Computed values

Crystal  System  Theory  Remark  Mean length of the bonds involved in the stretch [angstrom]
hydroxylated m-HfO2(-111) with 2.3 terminal and 2.3 bridging OH groups per nm²  band of the O-H stretch of OH bonded to Al and Hf (one mode per cell) at the reacting site after the step O-H* + AlMe3 → O-AlMe2* + CH4, 1.3 nm² per periodic cell  PBEsol  the product may have lower forms  0.977
amorphous Si3N4 surface terminated with 4.3 NH2 and 4.3 NH groups per nm²  band of the antisymmetric Si-N stretch of N bonded to three Si (mixed with the skeletal bend at Si bonded to four N and Si; one mode per cell) at the reacting site after the step N-H* + SiMe3(NMe2) → N-SiMe3* + HNMe2, 1.2 nm² per periodic cell  PBEsol  one small patch, and a learned potential made the glass; the product may have lower forms  1.741
Si(100)-(2×1), with one H on each dimer atom  band of the Si-H stretch of SiH bonded to three Si (one mode per cell) at the reacting site before the step Si-H* + SiPh(OMe)3 → Si-SiPh(OMe)2* + MeOH, 1.2 nm² cell  rev-vdW-DF2  -  1.505
(101) surface of α-cristobalite SiO2 with 4.9 Q³ silanols/nm²  band of the Si-O stretch of OH bonded to Si (one mode per cell) at the reacting site after the step O-H* + Hf(NEt2)4 → O-Hf(NEt2)3* + HNEt2, 1.6 nm² per periodic cell  PBEsol  the product may have lower forms  1.613